compound, space group, case, method, remark, result
EtCOOH adsorbed on bare C54-TiSi2(001), -, "coverage 0.64 × 10¹⁴ cm⁻², molecular state", rev-vdW-DF2, "not checked against measurements; may include a relaxation of the slab itself; the thin slab distorts; the surface is metastable, as it has a lower form; a bond of the surface opens", adsorption energy E_ads (negative = exothermic) -2.05 eV
exit-channel complex of the gas-phase Ni(CH₂CHCH₂)₂ + SiH₄ → Ni(CH₂CHCH₂)(SiH₃) + CH₃CHCH₂ silylation, -, calculated as a singlet, r²SCAN-D4//ωB97X-D3(BJ), not checked against measurements, relative enthalpy ΔH at 298 K (isolated reactants taken as zero) -63.6 kJ/mol
gaseous MgEt2, -, name: diethylmagnesium, binary-encounter-Bethe (BEB) theory on Hartree-Fock orbitals with an ωB97M-V threshold, not checked against measurements, Maxwell-averaged electron ionisation rate coefficient ⟨σv⟩ at T_e = 2 eV 7e-16 m³/s; Maxwell-averaged electron ionisation rate coefficient ⟨σv⟩ at T_e = 3 eV 4.5e-15 m³/s; Maxwell-averaged electron ionisation rate coefficient ⟨σv⟩ at T_e = 5 eV 2.5e-14 m³/s; Maxwell-averaged electron ionisation rate coefficient ⟨σv⟩ at T_e = 10 eV 1.2e-13 m³/s
reaction Ru(tmm)* → Ru(CH2C(CH)CH2)* + H* on Ru(10-15), -, tmm: trimethylenemethane, harmonic transition-state theory on rev-vdW-DF2, this method missed its lab check on barriers, "log10 of the forward rate coefficient in s⁻¹ at 200 °C 7.4; log10 of the forward rate coefficient in s⁻¹ at 300 °C 8.3; log10 of the forward rate coefficient in s⁻¹ at 400 °C 8.9; log10 of the reverse rate constant in s⁻¹ at 300 °C, per site at unit coverages 6.3"
gas-phase ion-pair formation e⁻ + Al(vinyl) → Al⁺ + C2H3⁻ + e⁻, -, -, B2GP-PLYP-D3(BJ)//ωB97X-D3(BJ), not checked against measurements, 0 K thermochemical threshold energy 8.69 eV
Si2N2O, Cmc21, "Cr on Si's site, in its lowest form at each charge", DD-r²SCAN, not checked against measurements, "relaxation volume in charge state -2 with the Fermi level at the valence band maximum 16.1 Å³; relaxation volume at charge -2, Fermi level at the bottom of the conduction band -4.1 Å³"
amorphous InGaZnO4 of low density (5.53 g/cm³), -, "O atom (bonded to 1 In, 1 Ga and 1 Zn; 3.76 Å from the defect) at interstitial H (charge -1; as H on metal; nearest metals In at 1.8 Å, In at 2.3 Å, Ga at 3.2 Å, Zn at 3.5 Å and Ga at 3.5 Å)", r2SCAN, "not checked against measurements; a learned potential made the glass; usually not the lowest form at this charge; without the cell's charged background, about 0.2 eV higher per unit of positive charge; with the core hole its sign may differ", "initial-state O 1s core-level binding energy shift relative to the O average in the defect-free film -0.29 eV; O 1s BE shift (initial state only, same atom, defective minus pristine) 0.00 eV"
"free-standing TiO₂(100) thin film (rutile, P42/mnm, 3 cation layers)", -, clean surface, PBEsol on r²SCAN+rVV10 geometries, not checked against measurements; these methods wrongly put other TiO2 phases below rutile, relative energy with respect to the bulk rutile phase (P42/mnm) 520.6 meV per cation
the coincidence interface of tetragonal WSi2(110) with Ta-terminated WC-type TaN(0001), -, "matched at 4:9 surface cells, rotated by 0.2°, TaN strained by 3.1% and 2.3%", r²SCAN+rVV10, the same calculation in r2SCAN missed its lab check; an idealized interface, thermodynamic work of adhesion 5.36 J/m^2
the reaction cyclo[CH2CH2CH2CH2CH]* → cyclo[CH2CH2CH2CHCH]* + H* on Mo(111), -, -, r²SCAN+rVV10//rev-vdW-DF2, the same calculation in rev-vdW-DF2 missed its lab check, activation barrier relative to the adsorbed reactant 0.30 eV
the aqueous cleavage of the Si-O bond of SiF3-OSi(OH)3 (a cluster model of SiO2) by HF, -, "3 further explicit waters, etchant at 1 mol/L, associative path", r²SCAN-D4/SMD//B3LYP-D4, this method missed its lab check, "Gibbs free energy of association of the separated reactants into the reactant complex at 25 °C 13.3 kJ/mol; G_rel of the Si–F bond-forming, H-transfer transition state TS1 (25 °C, zero at separated reactants) 19.2 kJ/mol; G_rel of the 1st intermediate (adduct, T = 25 °C, referenced to separated reactants) -13.4 kJ/mol; free energy of the Si–O bond-forming/H-transfer transition state TS2 at 25 °C relative to the reactants at infinite separation 14.8 kJ/mol; relative Gibbs energy of the adduct INT2 (25 °C, separated reactants as zero) 10.8 kJ/mol; Gibbs energy of the third reaction intermediate (adduct) minus the summed Gibbs energies of the individual reactants at 25 °C -7.5 kJ/mol"
wurtzite aluminium nitride, -, "Al vacancy neighboring a H interstitial (V_Al–Hᵢ), charge 0, Cs symmetry, local vibrational mode: the highest of 3, mainly a stretch of N-H", r2SCAN, the ground state's spin is unsure, anharmonic fundamental frequency in the independent-mode approximation 3184 cm^-1; first overtone ν_02 (anharmonic) 6204 cm^-1; anharmonic fundamental frequency with H replaced by D 2356 cm^-1; ν(H)/ν(D) (anharmonic) 1.352; (ν_anh − ν_harm)/ν_harm -4.8 %